Relaxed structures from a DFT study of P on Si's site in ZrSiO4 (I41/amd)

They can include metastable forms, forms that only their symmetry keeps from distorting, and reference structures, such as a clean host or a free molecule. Many lattices were held, and may come from another functional. Learned potentials proposed many of the starting structures, and made any amorphous part.

A supercell with the defect (64 O, 1 P, 15 Si and 16 Zr atoms, charge -1), relaxed in r2SCAN:
96
Lattice="6.6228 6.6228 5.988 -6.6228 -6.6228 5.988 6.6228 -6.6228 -5.988" pbc="T T T"
O 6.623 -6.204 -4.818
Si 6.622 -4.979 -3.753
O 5.399 -4.965 -2.683
O 7.846 -4.965 -2.683
Zr 3.314 -4.949 -2.254
O 3.298 -9.483 -1.826
O 3.298 -7.036 -1.825
O 3.264 -2.861 -1.818
O 9.979 -2.861 -1.818
O 6.623 -2.905 -1.205
Si 3.304 -8.262 -0.761
Zr 6.622 -4.933 -0.741
Si 3.301 -1.64 -0.745
Si 9.944 -1.64 -0.745
O 2.092 -4.976 -0.315
O 4.521 -4.949 -0.336
O 2.091 -8.264 0.31
O 4.527 -8.253 0.304
O 4.52 -1.668 0.316
O 8.725 -1.668 0.316
O 2.1 -1.622 0.347
O 11.144 -1.622 0.347
Zr -0.001 -8.334 0.726
Zr 6.622 -1.539 0.724
Si 3.315 -4.952 0.751
Zr 0 -1.667 0.774
O 6.622 0.374 1.012
O 0 -10.401 1.148
O 6.622 -6.151 1.138
O 0 -6.226 1.221
O 6.622 -3.739 1.173
O 0 -3.795 1.255
O 3.304 -6.171 1.815
O 3.307 -3.738 1.822
O 3.318 0.46 1.835
O 9.927 0.46 1.835
Zr 3.321 -8.248 2.236
Si 6.623 -4.949 2.238
Zr 3.326 -1.643 2.239
Zr 9.918 -1.643 2.239
Si 0 -5.013 2.318
O -1.226 -8.347 2.634
O 1.224 -8.346 2.634
O -1.227 -1.671 2.695
O 1.226 -1.671 2.696
O 5.392 -1.641 2.681
O 7.852 -1.641 2.681
P 6.622 2.657 2.727
O -1.238 -5.005 3.349
O 1.237 -5.005 3.349
O 5.402 -4.984 3.311
O 7.843 -4.984 3.311
O 5.438 1.779 3.317
O 7.805 1.778 3.317
Si -0.001 -8.335 3.694
Si 6.622 -1.65 3.734
Zr 3.307 1.674 3.735
Zr -3.302 -4.955 3.754
Zr 3.301 -4.956 3.754
Si -0.001 -1.688 3.762
O -3.283 -7.047 4.169
O 3.282 -7.047 4.169
O 3.324 -2.86 4.162
O 3.323 -0.413 4.164
O -0.001 -7.09 4.701
O 6.622 -2.888 4.798
O -0.001 -0.426 4.8
O 6.622 -0.436 4.824
O -0.001 -2.876 4.863
O 6.622 3.741 5.032
Zr 6.622 -5.064 5.202
Si 3.317 -1.639 5.227
Zr 0 -5.081 5.358
Zr 6.622 1.609 5.372
O -4.541 -4.979 5.672
O 4.54 -4.979 5.672
O -2.116 -4.926 5.665
O 2.115 -4.926 5.664
O 4.53 1.647 5.673
O 2.101 1.674 5.652
O 2.095 -1.631 6.292
O 4.531 -1.641 6.298
Si -3.315 -4.952 6.742
Si 3.314 -4.952 6.742
Zr -0.001 -1.573 6.698
Si 3.307 1.671 6.739
O 0 -3.745 7.169
O -3.31 -3.729 7.811
O 3.308 -3.729 7.811
O 3.318 0.452 7.803
O 3.315 2.885 7.81
Zr 3.3 -1.626 8.224
O -1.253 -1.516 8.636
O 1.251 -1.515 8.635
Si -0.001 -1.86 9.683
O 0 -0.534 10.77

A supercell with the defect (64 O, 1 P, 15 Si and 16 Zr atoms, charge -1), relaxed in HSE06:
96
Lattice="6.6228 6.6228 5.988 -6.6228 -6.6228 5.988 6.6228 -6.6228 -5.988" pbc="T T T"
O 6.622 -6.201 -4.824
Si 6.622 -4.98 -3.754
O 5.402 -4.966 -2.68
O 7.843 -4.966 -2.68
Zr 3.316 -4.947 -2.253
O 3.299 -9.48 -1.83
O 3.299 -7.038 -1.83
O 3.269 -2.859 -1.822
O 9.977 -2.858 -1.822
O 6.622 -2.906 -1.206
Si 3.305 -8.261 -0.763
Zr 6.622 -4.934 -0.74
Si 3.301 -1.64 -0.746
Si 9.944 -1.64 -0.746
O 2.095 -4.977 -0.317
O 4.518 -4.949 -0.339
O 2.095 -8.264 0.313
O 4.524 -8.253 0.307
O 4.517 -1.666 0.319
O 8.728 -1.666 0.319
O 2.104 -1.624 0.351
O 11.14 -1.624 0.351
Zr 0 -8.334 0.724
Zr 6.622 -1.544 0.716
Si 3.316 -4.952 0.752
Zr 0 -1.667 0.775
O 6.622 0.362 0.992
O 0 -10.405 1.143
O 6.622 -6.152 1.135
O 0 -6.223 1.217
O 6.622 -3.748 1.167
O 0 -3.8 1.251
O 3.306 -6.168 1.821
O 3.309 -3.74 1.827
O 3.317 0.464 1.841
O 9.927 0.464 1.841
Zr 3.324 -8.247 2.234
Si 6.622 -4.953 2.238
Zr 3.329 -1.641 2.238
Zr 9.916 -1.642 2.238
Si -0.001 -5.015 2.32
O -1.223 -8.349 2.626
O 1.222 -8.348 2.626
O -1.223 -1.671 2.691
O 1.222 -1.671 2.691
O 5.395 -1.64 2.676
O 7.849 -1.64 2.676
P 6.622 2.664 2.737
O 5.405 -4.983 3.316
O 7.839 -4.983 3.316
O 5.441 1.789 3.331
O 7.803 1.789 3.331
O -1.236 -5.008 3.353
O 1.235 -5.008 3.353
Si -0.001 -8.34 3.689
Si 6.622 -1.647 3.733
Zr 3.305 1.676 3.735
Zr -3.3 -4.955 3.755
Zr 3.298 -4.954 3.756
Si 0 -1.687 3.762
O -3.287 -7.051 4.164
O 3.286 -7.05 4.165
O 3.323 -2.856 4.158
O 3.324 -0.415 4.158
O -0.001 -7.097 4.699
O 6.622 -2.88 4.802
O 0 -0.429 4.805
O 6.622 -0.436 4.828
O -0.001 -2.87 4.869
O 6.622 3.745 5.036
Zr 6.622 -5.062 5.2
Si 3.317 -1.638 5.226
Zr -0.002 -5.091 5.363
Zr 6.622 1.613 5.377
O 2.103 1.674 5.648
O -4.537 -4.978 5.667
O 4.536 -4.978 5.667
O -2.119 -4.93 5.662
O 2.117 -4.929 5.662
O 4.527 1.646 5.671
O 2.099 -1.63 6.295
O 4.527 -1.641 6.301
Si -3.316 -4.952 6.743
Si 3.314 -4.952 6.743
Zr 0 -1.576 6.696
Si 3.306 1.671 6.74
O 0 -3.749 7.177
O -3.31 -3.732 7.815
O 3.308 -3.732 7.815
O 3.315 0.455 7.808
O 3.312 2.882 7.815
Zr 3.298 -1.624 8.222
O -1.25 -1.522 8.629
O 1.249 -1.522 8.629
Si 0 -1.858 9.684
O 0 -0.536 10.773

A supercell with the defect (64 O, 1 P, 15 Si and 16 Zr atoms, charge -1), relaxed in PBEsol:
96
Lattice="6.6228 6.6228 5.988 -6.6228 -6.6228 5.988 6.6228 -6.6228 -5.988" pbc="T T T"
O 6.623 -6.205 -4.828
Si 6.622 -4.978 -3.752
O 5.396 -4.962 -2.671
O 7.848 -4.962 -2.671
Zr 3.312 -4.95 -2.253
O 3.299 -9.487 -1.837
O 3.299 -7.034 -1.835
O 3.265 -2.864 -1.829
O 9.98 -2.864 -1.83
O 6.622 -2.905 -1.191
Si 3.305 -8.263 -0.761
Zr 6.622 -4.933 -0.741
Si 3.3 -1.64 -0.745
Si 9.944 -1.64 -0.745
O 2.09 -4.977 -0.328
O 4.524 -4.951 -0.347
O 2.089 -8.266 0.322
O 4.53 -8.255 0.317
O 4.522 -1.666 0.328
O 8.722 -1.666 0.327
O 2.096 -1.624 0.358
O 11.148 -1.623 0.358
Zr -0.001 -8.332 0.727
Zr 6.622 -1.532 0.724
Si 3.315 -4.953 0.751
Zr 0 -1.666 0.778
O 6.623 0.382 1.009
O 0 -10.399 1.135
O 6.623 -6.152 1.129
O 0 -6.229 1.208
O 0 -3.791 1.241
O 6.622 -3.733 1.161
O 3.302 -6.175 1.826
O 3.307 -3.736 1.833
O 3.315 0.455 1.846
O 9.929 0.456 1.846
Zr 3.321 -8.251 2.236
Si 6.622 -4.945 2.237
Zr 3.326 -1.644 2.24
Zr 9.919 -1.644 2.24
Si 0 -5.013 2.316
O -1.228 -8.347 2.623
O 1.227 -8.347 2.623
O -1.229 -1.672 2.685
O 1.228 -1.671 2.685
O 5.39 -1.64 2.669
O 7.855 -1.641 2.67
P 6.622 2.663 2.73
O 5.399 -4.982 3.322
O 7.845 -4.982 3.322
O 5.436 1.77 3.328
O 7.808 1.771 3.329
O -1.24 -5.003 3.358
O 1.24 -5.004 3.358
Si -0.001 -8.336 3.694
Si 6.622 -1.652 3.734
Zr 3.31 1.673 3.735
Zr -3.303 -4.957 3.753
Zr 3.302 -4.957 3.753
Si -0.001 -1.689 3.764
O -3.285 -7.046 4.157
O 3.284 -7.045 4.157
O 3.324 -2.864 4.151
O 3.323 -0.411 4.153
O -0.001 -7.085 4.71
O 6.622 -2.892 4.809
O -0.001 -0.423 4.811
O 6.622 -0.436 4.835
O -0.001 -2.88 4.876
O 6.622 3.739 5.035
Zr 6.622 -5.059 5.204
Si 3.316 -1.64 5.227
Zr -0.001 -5.079 5.353
Zr 6.622 1.61 5.365
O 2.098 1.672 5.641
O -4.543 -4.98 5.66
O 4.542 -4.98 5.66
O -2.113 -4.927 5.653
O 2.112 -4.927 5.652
O 4.532 1.647 5.661
O 2.092 -1.632 6.304
O 4.533 -1.643 6.31
Si -3.316 -4.954 6.742
Si 3.314 -4.954 6.742
Zr -0.001 -1.574 6.702
Si 3.307 1.67 6.739
O -0.001 -3.743 7.158
O -3.307 -3.729 7.822
O 3.305 -3.729 7.822
O 3.319 0.448 7.814
O 3.314 2.887 7.821
Zr 3.3 -1.629 8.224
O -1.253 -1.512 8.626
O 1.252 -1.512 8.626
Si -0.001 -1.85 9.687
O -0.001 -0.528 10.782

A supercell with the defect (64 O, 1 P, 15 Si and 16 Zr atoms, charge -1), relaxed in RPBE:
96
Lattice="6.6228 6.6228 5.988 -6.6228 -6.6228 5.988 6.6228 -6.6228 -5.988" pbc="T T T"
O 6.622 -6.211 -4.819
Si 6.622 -4.979 -3.752
O 5.392 -4.964 -2.681
O 7.852 -4.964 -2.681
Zr 3.312 -4.948 -2.255
O 3.295 -9.489 -1.828
O 3.299 -7.029 -1.826
O 3.258 -2.867 -1.82
O 9.987 -2.867 -1.82
O 6.622 -2.908 -1.199
Si 3.305 -8.261 -0.761
Zr 6.622 -4.931 -0.74
Si 3.3 -1.639 -0.745
Si 9.944 -1.639 -0.745
O 2.085 -4.976 -0.321
O 4.527 -4.948 -0.338
O 2.084 -8.263 0.313
O 4.533 -8.256 0.307
O 4.526 -1.67 0.318
O 8.718 -1.67 0.318
O 2.093 -1.619 0.35
O 11.152 -1.619 0.35
Zr -0.001 -8.336 0.726
Si 3.314 -4.951 0.75
Zr 6.622 -1.527 0.727
Zr -0.001 -1.669 0.78
O 6.622 0.384 1.028
O 0 -10.396 1.144
O 6.623 -6.154 1.136
O 0 -6.235 1.219
O 6.622 -3.725 1.172
O 0 -3.789 1.251
O 3.3 -6.177 1.816
O 3.305 -3.73 1.823
O 3.318 0.453 1.835
O 9.926 0.453 1.835
Zr 3.321 -8.248 2.236
Si 6.622 -4.943 2.236
Zr 3.327 -1.642 2.239
Zr 9.918 -1.642 2.239
Si 0 -5.014 2.317
O -1.233 -8.349 2.635
O 1.231 -8.349 2.635
O -1.234 -1.673 2.694
O 1.233 -1.672 2.695
O 5.386 -1.638 2.679
O 7.858 -1.638 2.679
P 6.622 2.658 2.727
O 5.395 -4.984 3.311
O 7.85 -4.984 3.312
O 5.433 1.754 3.307
O 7.811 1.754 3.307
O -1.244 -5.004 3.35
O 1.243 -5.004 3.351
Si -0.001 -8.336 3.696
Si 6.622 -1.654 3.735
Zr 3.309 1.675 3.733
Zr -3.302 -4.954 3.753
Zr 3.301 -4.954 3.753
Si -0.001 -1.69 3.764
O -3.28 -7.04 4.167
O 3.279 -7.04 4.167
O 3.327 -2.866 4.16
O 3.322 -0.405 4.162
O -0.001 -7.08 4.705
O 6.622 -2.899 4.799
O -0.001 -0.42 4.801
O 6.622 -0.433 4.826
O -0.001 -2.887 4.863
O 6.622 3.734 5.031
Zr 6.622 -5.066 5.201
Si 3.317 -1.638 5.227
Zr -0.001 -5.08 5.359
Zr 6.622 1.604 5.366
O 2.095 1.675 5.65
O -4.548 -4.979 5.669
O 4.547 -4.979 5.669
O -2.11 -4.922 5.662
O 2.108 -4.921 5.662
O 4.537 1.648 5.668
O 2.089 -1.633 6.295
O 4.538 -1.64 6.301
Si -3.317 -4.952 6.741
Si 3.316 -4.952 6.741
Zr -0.001 -1.574 6.698
Si 3.308 1.672 6.738
O 0 -3.737 7.156
O -3.31 -3.723 7.812
O 3.309 -3.722 7.813
O 3.321 0.446 7.804
O 3.316 2.893 7.812
Zr 3.3 -1.625 8.224
O -1.257 -1.509 8.637
O 1.255 -1.509 8.637
Si -0.001 -1.856 9.686
O -0.001 -0.527 10.773
